DFT results

PBE gives Ta₄VSi₃ (tantalum vanadium silicide) in I4/mcm (no spin) a computed E_gap of 0.00 eV.